{"formula": "GaN (gallium nitride)", "case": "(Mn_Ga + O_N) complex", "xc": "DFT-r2SCAN", "(2+/+) defect level above the top of the valence band [eV]": 0.19, "(+/0) defect level above the top of the valence band [eV]": 0.89}
{"formula": "tetragonal BeCdSi2P4", "sg": "I-4", "case": "point defect In_Cd", "xc": "DFT-HSE06", "(+/0) defect level above the top of the valence band [eV]": 2.02, "(+/0) defect level below the bottom of the conduction band [eV]": 0.04}
{"formula": "diamond-cubic carbon", "case": "zinc hopping between interstitial positions, charge state 0", "xc": "DFT-HSE06", "remark": "At the lowest form the closed shell isn't the lowest electronic state; In r2SCAN, at the lowest form, the triplet lies only -0.04 eV from the closed shell before it relaxes, and no path was calculated in it", "migration barrier along [1 0 -1] [eV]": 1.83}
{"formula": "tetragonal BaCuSeF", "sg": "P4/nmm", "case": "(102) surface, terminated by CuF over Ba", "xc": "DFT-r2SCAN", "energy of occupied surface states above the valence band maximum [eV]": 0.22, "average surface stress (f_xx + f_yy)/2 (positive in tension) [N/m]": 0.8}